r2SCAN meta-GGA run on K2NiF4-type Rb₂ZnF₄ finished: static dielectric constant κ = 6.6